DFT results

NaBiS2 in No. 227 by r²SCAN -> formation energy -0.9 eV atom⁻¹
Cu16Cd7AlSn7MoTe24Se8 in No. 8 by r²SCAN+rVV10 -> formation energy -0.3 eV atom⁻¹